First-principles data

r2SCAN+rVV10 gives clean beta-phase Ga₂O₃(010) substrate after TiCl₄ adsorption (molecular adsorbate, areal density 0.73 nm⁻²) (remark: partly dissociated, with a bond stretched by over 18%; the surface is metastable, as it has a lower form; a bond of the surface opens) a surface deformation energy of 2.20 eV, an energy cost of distorting the adsorbate from its free geometry to its adsorbed geometry of 3.73 eV, an interaction energy between the deformed adsorbate and the deformed surface of -9.33 eV, a nonlocal dispersion component of E_ads of -0.53 eV, a ΔE_ZPE on adsorption of 0.04 eV and a highest-frequency harmonic mode of the adsorbate of 464 1/cm.

r2SCAN-D4//ωB97X-D3(BJ) gives the gas-phase reaction e + AlO₂ → AlO + O⁺ + 2e (remark: not checked against measurements) a thermochemical onset at 0 K of 17.72 eV.

PBEsol gives adsorbed atomic S on the (111) surface of Pt (Fm-3m) (unreconstructed, with the B step (close-packed, with a triangular microfacet), on the vicinal (332) surface with terraces 12.8 Å wide, one S per 8.3 Å of step, with S at the step, in an fcc hollow, bonded to 2 Pt of the step's edge and 1 Pt of the terrace) a height relative to the unrelaxed step edge of 1.50 angstrom, an in-plane offset Δx from the unrelaxed step edge in the step-down direction of -0.84 angstrom and a closest S-Pt contact of 2.25 angstrom.

LAK on r2SCAN geometries gives a Ga atom (bonded to 4 O; to 5 O without the defect; 2.73 Å from the defect) at interstitial H (charge +1; as a hydroxyl; nearest metals Ga at 2.5 Å, Ga at 2.5 Å, Ga at 2.7 Å, Ga at 3.3 Å and Ga at 3.5 Å) in In-Ga-O in the amorphous phase (In:Ga at. ratio 1:2) (remark: such values missed their lab check; a learned potential made the glass) a gallium-71 quadrupolar coupling C_Q of -21.3 MHz.

HSE06 predicts that oxygen interstitial (O_i) in a-In-Ga-Zn-O with In:Ga:Zn = 3:1:1 (where, in charge state 0, a peroxide bond joins an O lying 2.08 Å from Ga and 2.11 Å from In to an O lying 2.18, 2.24 and 2.43 Å from three In atoms, E_F at the conduction band bottom, referenced to half the energy of O₂) (remark: a learned potential made the glass; not checked against measurements, and a related check on crystals missed; one site in one model) has an E_f (q = 0) of 1.09 eV and an E_f (q = -2) of -0.78 eV.

ωB97X-D3(BJ) gives gaseous RuMeCl2⁺ (triplet, cation of: dichloro(methyl)ruthenium) (remark: a ground state's spin is unsure) a net Hirshfeld charge on the Ru atom of 0.74 e, a methyl ligand Hirshfeld charge q(Me) of 0.14 e, a Hirshfeld charge per Cl atom of 0.06 e, a Ru Hirshfeld spin population of 1.57, an integrated Hirshfeld spin density on the methyl group of -0.03 and a Hirshfeld spin on each Cl of 0.23.

r2SCAN predicts that a Zn atom (bonded to 4 O; to 3 O without the defect; 2.33 Å from the defect) at an O vacancy holding one H (charge +1; as H on metal; the missing O was bonded to 2 Ga and 1 Zn; nearest metals Ga at 1.7 Å, Ga at 1.9 Å, Zn at 2.3 Å, Ga at 3.6 Å and In at 3.8 Å) in amorphous InGaZnO4 of low density (4.75 g/cm³) (remark: such values missed their lab check; a learned potential made the glass) has a ⁶⁷Zn NMR quadrupolar coupling parameter C_Q of -31.3 MHz and a η (EFG) of 0.51.

r2SCAN gives C_Ga in monoclinic ordered Ga₀.₁₂₅Al₀.₈₇₅N (Cm) (atomically ordered alloy) a d_NN(C–N) at q = +1 of 1.56 angstrom, a Δr(C) from the lattice site, q = +1 of 0.01 angstrom, a d_NN(C–N) at q = 0 of 1.49 angstrom, a Δr(C) from the lattice site, q = 0 of 0.62 angstrom, a d_NN(C–N) at q = -1 of 1.56 angstrom and a Δr(C) from the lattice site, q = -1 of 0.97 angstrom.

ωB97M-V//r2SCAN+rVV10 predicts that the reaction O-[C4H12NSi]* + HfI4 → O-HfI3* + [C4H12NSi]I at a full inhibitor layer of bis(dimethylamino)dimethylsilane (bound by SiMe2(NMe2)2 + H* → SiC4H12N* + C2H7N; 1.7 per nm²), less one molecule per cell, on amorphous HfO2 with 6.7 OH per nm² (1.19 nm² cell) (remark: not checked against measurements; one patch of a glass that a learned potential made) has an apparent activation energy relative to the separated reactants of -0.14 eV, a transition-state energy relative to the adsorbed state of 1.44 eV, a reaction energy to the adsorbed products, relative to the separated reactants of -0.98 eV and an energy of the separated products relative to the separated reactants of 0.02 eV.

r2SCAN ΔSCF on r2SCAN+rVV10 geometries predicts that an Al atom (in C2H6Al; bonded to 2 C, and to 2 O of the surface) of the adsorbed product of the step O-H* + AlMe3 → O-AlMe2* + CH4 on hydroxylated α-Al2O3(0001), with 15.3 bridging OH per nm² (coverage 0.73 per nm²) (remark: not checked against measurements; the product may have lower forms) has an Al 2p3/2 core-level shift vs. Al bonded to 3 C in gas-phase Al(CH3)3 of -2.48 eV, an initial-state part of the Al 2p3/2 shift (relative to Al bonded to 3 C in gaseous AlMe3) of -1.46 eV and a final-state (screening) part of the Al 2p3/2 shift (relative to Al bonded to 3 C in gaseous AlMe3) of -1.02 eV.

r2SCAN+rVV10 predicts that a rocksalt (RS) GaN supercell with substitutional doping of 4.17 Zn per 100 cations and 4.17 O per 100 anions (relaxed lattice parameters and positions (zero stress), one Ga₄₆Zn₂N₄₆O₂ SQS, no configurational averaging) (remark: the same calculation in HSE06 missed its lab check) has a calculated band-gap energy (counting any defect levels) of 1.19 eV.

ωB97M(2)//PBE0-D3(BJ) gives the gas-phase reaction Ni(Me-amd)2 → Ni(Me-amd) + Me-amd (Me-amd: N,N'-dimethylacetamidinato) (remark: not checked against measurements) a bond-breaking enthalpy at 298 K of 389.4 kJ/mol.

ωB97X-D3(BJ) gives gaseous NbF4(NCO)⁻ (doublet, anion of: tetrafluoro(isocyanato)niobium) a largest ∠F–Nb–N of 177 °.

r2SCAN+rVV10//rev-vdW-DF2 gives the reaction CH3OH* + Cl* → CH3O* + HCl* on Ru(0001) (remark: not checked against measurements) a ΔE_rxn (species adsorbed separately) of 1.42 eV.

ωB97M-V//ωB97X-D3(BJ) predicts that the gas-phase dissociative ionization e⁻ + TeO2F2 → TeOF2⁺ + O + 2 e⁻ (remark: not checked against measurements; unsure, as CCSD(T) disagrees) has a thermochemical onset at 0 K of 12.72 eV.

HSE06 on r2SCAN geometries predicts that a Zn atom (bonded to 4 O; 3.56 Å from the defect) at an O vacancy holding one H (charge -1; as H on metal; the missing O was bonded to 1 In, 1 Ga and 1 Zn; nearest metals Ga at 2.0 Å, In at 2.1 Å, Zn at 2.4 Å, In at 3.2 Å and Zn at 3.5 Å) in amorphous In-Ga-Zn-O (In:Ga:Zn = 1:1:4) (remark: such values missed their lab check; a learned potential made the glass; it may ionize in a larger cell; metals trap two of the electrons, and in HSE06 such forms are almost never as stable as charge +1) has a ⁶⁷Zn NMR quadrupolar coupling parameter C_Q of 29.1 MHz.

r2SCAN predicts that interstitial O in NiAl (Pm-3m) (under 1 bar of O2, if no compound forms) (remark: not checked against measurements; beyond the dilute limit, so only a formal value) has a log₁₀ c_eq (dissolved O atoms per host atom, T = 100 °C) of 3.7, a log₁₀ c_eq (dissolved O atoms per host atom, T = 400 °C) of 0.7 and a log₁₀ c_eq (dissolved O atoms per host atom, T = 800 °C) of -0.7.

PBE0-D3(BJ)/SMD//B3LYP-D4 with 12 explicit outer waters predicts that the aqueous equilibrium [Zn(C2H7NO)(H2O)4]²⁺ ⇌ [Zn(C2H7NO)(OH)(H2O)]⁺ + 2 H2O + H⁺ (ligand, in any protonation state: ethanolamine) (remark: the same calculation in ωB97M-V/SMD missed its lab check; the method's mean absolute error on like measurements is 2.2 log units) has an acid dissociation constant (pKa) at 25 °C of 6.5.

HSE06 on r2SCAN geometries predicts that an In atom (bonded to 5 O; 3.99 Å from the defect) at an O vacancy holding one H (charge -1; as H on metal; the missing O was bonded to 2 In, 1 Ga and 1 Zn; nearest metals Zn at 1.8 Å, In at 1.8 Å, Zn at 2.5 Å, In at 2.7 Å and In at 3.5 Å) in amorphous In-Ga-Zn oxide (In:Ga:Zn = 4:1:1) (remark: such values missed their lab check, which had only other elements; a learned potential made the glass; it may ionize in a larger cell; metals trap two of the electrons, and in HSE06 such forms are almost never as stable as charge +1) has a ¹¹⁵In quadrupolar coupling constant C_Q of -273 MHz.

harmonic transition-state theory on optB88-vdW//rev-vdW-DF2 predicts that the SiClI* → SiI* + Cl* step on the Si-terminated IrSi(011) slab (axes b < a < c) (remark: the same calculation in rev-vdW-DF2 missed its lab check on barriers) has a log10(k_1/s⁻¹), forward step, T = 200 °C of 7.9, a log10(k_1/s⁻¹), forward step, T = 300 °C of 8.7 and a log10(k_1/s⁻¹), forward step, T = 400 °C of 9.3.

HSE06 (relaxed in HSE06) gives interstitial H in amorphous In-Zn-O with an In/Zn atomic ratio of 2/1 (168-atom supercell, sample 2, E_F at the CBM, referenced to ½H₂) (remark: a learned potential made the glass; not checked against measurements; includes a lasting rearrangement of the glass) an energy of formation at the most favourable site as a hydroxyl group with two neighbouring trapped electrons (charge -1) of 0.14 eV.

r2SCAN on HSE06 geometries gives Mg_Si–O_N in β-Si₃N₄ (P6₃/m) (charge +1, spin 1, on the N site with 3 Si at a mean 1.74 Å, about C1 symmetry, nucleus: Si with 4 N at 1.72 to 1.74 Å, 4.11 Å from the atom with the most spin, mean of 2 alike) a Voronoi atomic spin population ρ of -0.002 electrons.

r2SCAN+rVV10 predicts that the etch step *AgCl + *Cl → AgCl2(g) (the Ag is an adatom, and takes Cl from the terrace) on Ag(111) + 0.9 Cl nm⁻² (terrace) (1.15 nm² surface cell) (remark: the saddle may be that of another motion) has an Ag-Cl separation at the saddle point (bond formed in the reaction) of 3.44 angstrom, a length of the shortest of 3 scissile Ag-Cl bonds in the transition-state geometry of 2.62 angstrom, a length of the longest of 3 scissile Ag-Cl bonds in the transition-state geometry of 2.68 angstrom and a lower bound on the imaginary frequency of the transition state of 30 1/cm.

HSE06 predicts that free-standing 2H-MoS₂ monolayer with an adsorbed Fe atom has a charge state with the lowest formation energy at midgap E_F of 1 e, a highest stable charge state of 1 e and a most negative stable charge state of 0.00 e.